Computed values

- MnCo5N2 (Cmmm): r2SCAN meta-GGA magnetic moment 0.00 μB per atom
- Co1 Ga2 Nb5 (I4/mcm): r2SCAN meta-GGA magnetic moment 0.00 μB per atom
- gamma-CuI (F-43m): r²SCAN+rVV10 magnetic moment 0.00 μB per atom
- In1 Li1 Mg2 O4 (I-4m2): r²SCAN+rVV10 magnetic moment 0.00 μB per atom